Simulation summary

1. V_O with NH added, near the amorphous Al2O3/amorphous SiO2 interface, distance from interface 1 into the amorphous Al2O3: 1.2 Å: HISS (remark: one site in one model; the glass itself may hold the carrier; the passivant doesn't stay bonded at the defect; the defect moves or rebonds away from this site; an unsure charge correction; the same calculation in HSE06 missed its lab check) Fermi level above the amorphous Al2O3 VBM at which charge states +6 and +4 have equal formation energy 0.55 eV